Q: What does LDA give for ordered Ga₀.₅Al₀.₅P₀.₅As₀.₅ (Pmm2, No. 25)?
A: The calculated energy gap is 1.09 eV.

Q: What does HSE06 give for HfSiO4 (Cmmm)?
A: The K_0 is 274 GPa.

Q: What does rSCAN give for Rb₂PbSb₂ (rubidium lead antimonide) (Ibam, No. 72)?
A: The calculated direct gap E_g,dir is 0.457 eV.

Task: estimate the MACE-MPA-0 (machine-learned potential) result for Ba₄Hf₃TiO₁₁ (barium hafnium titanium oxide) (P4mm, No. 99).
Answer: Hill-averaged shear modulus G_H 77.56 GPa, Young's modulus E in the Hill approximation 195.0 GPa, VRH Poisson's ratio 0.257, longitudinal wave velocity of the polycrystalline aggregate 5.656 km s⁻¹, shear sound speed (polycrystalline) 3.233 km s⁻¹ and Debye temperature from elastic constants 429.8 K

Q: What does optB88-vdW give for Cd₃PbTe₄ (cadmium lead telluride) (Pm3̄m, No. 221) (on the lattice of Hg3PbTe4)?
A: The DOS within ~0.2 eV of E_F is 0.303 states/eV per atom.

Task: estimate the PBEsol result for KRb3I4 (Cmmm).
Answer: Hill-averaged shear modulus G_H 5.44 GPa, Young's modulus E in the Hill approximation 14.08 GPa, VRH Poisson's ratio 0.293, longitudinal wave velocity of the polycrystalline aggregate 2.295 km s⁻¹ and shear sound speed (polycrystalline) 1.242 km s⁻¹

Q: What does PBEsol give for NaCrSe₂ (sodium chromium selenide) (P3̄m1, No. 164)?
A: The calculated energy gap is 0.73 eV.

Task: estimate the r2SCAN result for intermetallic Be₈CoIrAl₂ (P4̄m2, No. 115).
Answer: hole conductivity effective mass (directional harmonic mean) 0.298 mₑ

Task: estimate the vdW-DF result for Al₄BN₄Sb (R3m, No. 160).
Answer: DOS within ~0.2 eV of E_F 0.099 states/eV per atom

Task: estimate the LDA result for Sn₃TiTeSe₇ (Cm, No. 8).
Answer: DOS within ~0.4 eV of E_F 0.435 states/eV per atom

Task: estimate the PBEsol result for PbMgSSe (Cm, No. 8).
Answer: average distance from the Mg site to its first coordination shell 2.685 Å

Q: What does PBEsol give for intermetallic WNi₇ (P6̄m2, No. 187) (+3% uniaxial strain along [1-100])?
A: The calculated energy gap is 0.00 eV.

Task: estimate the r2SCAN result for Pb₂Cd₂BeSe₅ (lead cadmium beryllium selenide) (Cm, No. 8).
Answer: calculated energy gap 1.33 eV

Q: What does HSE06 give for intermetallic Y₂PdAg (Fm3̄m, No. 225)?
A: The formation enthalpy is -0.68 eV/atom.

Q: What does rVV10 give for F (I4̄3m, No. 217)?
A: The calculated direct gap E_g,dir is 2.896 eV.

Task: estimate the LDA result for NaCuSe (sodium copper selenide) (P6₃/mmc, No. 194).
Answer: formation enthalpy -0.61 eV/atom

Q: What does HSEsol+SOC give for La₂Ag₃Al₄Ge (lanthanum silver aluminum germanide) (P4̄m2, No. 115)?
A: The calculated energy gap is 0.00 eV.

Task: estimate the LDA result for AgC₄N₃ (Ima2, No. 46).
Answer: calculated energy gap 3.24 eV

Q: What does PBEsol give for PbCdSSe (R-3m)?
A: The calculated direct gap E_g,dir is 0.686 eV.

Task: estimate the r2SCAN result for MgCoO2 (P4/mmm) (remark: not the ground state).
Answer: mean atomic volume 9.3 A^3/atom

Q: What does PBEsol give for ordered In₀.₂₅Sc₀.₁₂₅Al₀.₆₂₅N (Cm, No. 8) (remark: doubtful)?
A: The hole conductivity effective mass (directional harmonic mean) is 1.272 mₑ.

Task: estimate the HSE06 result for MgInMnCl₆ (magnesium indium manganese chloride) (P312, No. 149).
Answer: magnetization M 0.45 μ_B/atom

Q: What does DD-r2SCANH give for SrZnSi₂O₆ (R3̄, No. 148)?
A: The calculated energy gap is 7.27 eV.

Task: estimate the r2SCAN result for BeAs₂ (beryllium arsenide) (P2₁/c, No. 14) (at 5 GPa) (remark: doubtful).
Answer: electron band mass 0.61 mₑ